Formula & Symmetry & Case & Theory & Remark & Highest zone-center phonon [cm⁻¹] \\
\hline
CH3Cl & P21/c & at 2 GPa & HSE06+D3(BJ) & without LO-TO splitting & 3229 \\
tetragonal Ta$_{4}$Pt$_{5}$ & #139 & - & PET-OMat-S (machine-learned potential) & without LO-TO splitting & 190 \\
trigonal Mg$_{2}$Y$_{3}$Al & #164 & - & PBEsol & without LO-TO splitting & 242 \\
hexagonal Ti$_{4}$Ni$_{3}$ & #191 & - & MACE-MPA-0 (machine-learned potential) & without LO-TO splitting & 337 \\
monoclinic CuHg$_{2}$InSe$_{4}$ & #8 & - & PET-OMAD-S (machine-learned potential) & without LO-TO splitting & 199 \\
Ta5C3Sb2 & R-3m & - & PET-OMat-S (machine-learned potential) & without LO-TO splitting & 647 \\
hexagonal CrFe$_{3}$ & #187 & - & MEAM (force field) & without LO-TO splitting & 243 \\
cubic KLaTi$_{2}$O$_{6}$ & #225 & - & PBEsol & without LO-TO splitting & 836 \\
PbZn4Te5 & I-4m2 & - & PET-OMat-S (machine-learned potential) & without LO-TO splitting & 182 \\
monoclinic Zn$_{2}$LuSbO$_{6}$ & #12 & - & MACE-MPA-0 (machine-learned potential) & without LO-TO splitting & 721 \\
triclinic C$_{6}$H$_{6}$Al$_{2}$F$_{2}$O$_{4}$ & #2 & - & r2SCAN+D4 & without LO-TO splitting & 3653 \\
monoclinic CrPd$_{2}$Ag$_{6}$ & #12 & - & MACE-MPA-0 (machine-learned potential) & without LO-TO splitting & 170 \\